DFT results

Pd2HfO6 in #31 | r²SCAN | atomic volume 11.2 Å^3/atom